First-principles data

## Ti₂VSSe₅ (space group P3m1)
r2SCAN+D3(BJ) results
magnetic moment per atom: 0.12 μB/atom

## InGaAlAs₃ (space group P3m1)
PET-MAD-S 1.6 (machine-learned potential) results
lowest q = 0 optical phonon frequency ν_opt (minus sign if imaginary): 48.51 1/cm

## AgAuZnSiS₄ (space group I-4), ε_biax = +2% in the (001) plane, all other strains zero
HSE06 results
calculated E_gap: 1.80 eV

## Cu₂CrSiSe₄ (space group Pmn2₁), (100) biaxial strain, ε = +3.6%
r2SCAN results
unit cell dimension a: 7.732 Å
lattice parameter b: 6.755 Å
cell parameter along the c axis: 6.795 Å
calculated density: 4.894 g/cc
mean NN distance: 2.369 Å
smallest first-neighbour distance of silicon: 2.310 Å

## LaPt₂Ga₂ (space group P4/nmm)
PET-OMAD-S (machine-learned potential) results
bulk modulus: 121 GPa

## MoCoPt2 (space group P4/mmm)
r2SCAN results
electronic DOS in a window of about ±0.2 eV centered on the Fermi energy: 0.909 states/eV per atom
average band velocity magnitude at EF: 3.155 10⁵ m/s
electron spin polarization in an energy window around EF: 26.94 %
maximum spin magnetic moment on a single atom: 1.808 μ_B

## TaNb₂N₃ (space group Immm), P = 3 GPa
r2SCAN results
atomic volume: 10.7 A^3/atom

## Ca5B3O9F (space group Cm), +6.75% shear strain between [100] and [010]
r2SCAN results
electron band mass: 0.57 m0

## YNi₄SnAl₂ (space group R-3m)
r2SCAN results
bulk modulus: 95 GPa

## InAl5As3P3 (space group P3m1)
r2SCAN results
atomic volume: 22.5 A^3/atom

## Cd2GeSe4 (space group I-42m)
DD-r2SCANH results
calculated direct gap Eg,dir: 2.636 eV

## Mn₂IrCo₂NiAl₂ (space group Imma)
r2SCAN results
magnetic moment per atom: 1.15 μB/atom